Calculated properties

r²SCAN run on Cd2ZnSeTe2 (space group Imm2, no. 44) (remark: doubtful: it includes the strain energy of another functional's geometry) finished: formation energy = -0.59 eV per atom
PBEsol run on Ta2P3 (space group Pnma, no. 62) finished: formation energy = -0.65 eV per atom
PBEsol run on ZrMo3Si4 (space group Pmm2, no. 25) finished: formation energy = -0.34 eV per atom
rVV10 run on VFeP2S6 (space group C2) finished: formation energy = -0.50 eV per atom